Computed values

| Crystal | Symmetry | Theory | Energy of formation [eV/atom] |
|---|---|---|---|
| NO2Zr8 | P-3m1, No. 164 | SevenNet-0 (machine-learned potential) | -1.27 |